DFT results

Compound; Space group; Case; experiment; Functional; Remark; Energy of formation [eV/atom]
WGeSn; C2/m; -; -; r2SCAN; doubtful: it includes the strain energy of another functional's geometry; 0.34
In3Ga2P3As2; R3m; -; -; PBE+D3; doubtful: it includes the strain energy of another functional's geometry; -0.29
TaNbTiVO8; Cm; -; -; LDA; -; -2.98
In4Al3GaS3Se5; Pm; -; -; PET-OMAD-S+D3(BJ) (machine-learned potential); -; -0.58
Cd3SeTe2; P31m; -; -; r2SCAN; -; -0.61
ordered Ga0.25Al0.75Sb; R3m; -; -; BLYP+D3; doubtful: it includes the strain energy of another functional's geometry; -0.36
PdSi; P213; -; PdSi (Pnma): formation enthalpy -54 kJ/mol; PBEsol; -; -0.45
4H-silicon carbide; -; -; formation enthalpy -66.6 kJ/mol (4H); LDA; -; -0.26
InAg3; I4/mmm; -; -; SevenNet-0 (machine-learned potential); -; -0.05
Ta6SnSb; Pm-3; -; -; SevenNet-l3i5 (machine-learned potential); -; -0.08
ZrTiN2Cl2; P2/m; two-dimensional (2D) nanosheet, 1 layer; -; PET-OMAD-S+D3(BJ) (machine-learned potential); -; -1.80
GeSi3C3Sn; R3m; -; -; PBEsol; -; 0.30
silver bismuth tetraiodide (AgBiI4); Imma; -; -; revPBE; doubtful: it includes the strain energy of another functional's geometry; -0.41
wurtzite zinc sulfide; -; -; ZnS (sphalerite, F-43m): formation enthalpy -205.98 kJ/mol (298.15 K); PBEsol; -; -0.83
SiO2; P6222; -; SiO2 (alpha quartz, P3121): formation enthalpy -910.94 kJ/mol; PBEsol; -; -2.88
wurtzite AlP; P63mc; -; AlP (zincblende, F-43m): formation enthalpy -164.4 kJ/mol (298.15 K); MACE-MPA-0 (machine-learned potential); -; -0.63
antiperovskite Sm3InN; -; -; -; PBE; -; -0.78
beta-quartz GeO2; P6222; -; GeO2 (amorphous): formation enthalpy -1.856 eV/atom (298 K); r2SCAN; doubtful: it includes the strain energy of another functional's geometry; -1.65
W2Mo2TeS3Se4; Pm; -; -; PBE+D3(BJ); -; -0.70
Sc2GaN3; Immm; -; -; SevenNet-0 (machine-learned potential); -; -1.34
In2GaAlSe6; Cm; two-dimensional (2D) nanosheet, 1 layer; -; LDA; doubtful: it includes the strain energy of another functional's geometry; -0.50
MoNi4; I4/m; -; -; PBEsol; doubtful: it includes the strain energy of another functional's geometry; -0.08
Sr2TiSnO6; I4/m; -; -; PBE; doubtful: it includes the strain energy of another functional's geometry; -2.59
TaNbS2Se2; C2/m; -; -; LDA; doubtful: it includes the strain energy of another functional's geometry; -1.01
Ge3ZnO4; Cmmm; -; -; PBE; -; -0.76
ordered Ta0.25Nb0.75Co2; R3m; -; -; PBE+rVV10L; doubtful: it includes the strain energy of another functional's geometry; -0.17
BNbS4; I41/amd; -; -; PBEsol; -; -0.64
ZnInGaTe4; I-4; -; -; r2SCAN+D3(BJ); doubtful: it includes the strain energy of another functional's geometry; -0.45
BaSr2Ca15; C2/m; -; -; MACE-MPA-0 (machine-learned potential); -; 0.01
ThIrCd; P-62m; -; -; r2SCAN; -; -0.67
NaLiAl2O4; C2221; -; -; SevenNet-0 (machine-learned potential); -; -2.68
In2AlAs2Sb; P3m1; -; -; PBEsol; -; -0.17